First-principles data

formula  symmetry  theory  result
tetragonal SnZn$_2$La$_2$  P4/mbm, no. 127  r2SCAN meta-GGA  density of electronic states at ε$_F$ 0.51 per eV per atom
Sc2Sn3  Fdd2  r2SCAN meta-GGA  width of the hyperbolic region 0.00 eV; average interband ε₂ between 800 and 2500 nm 55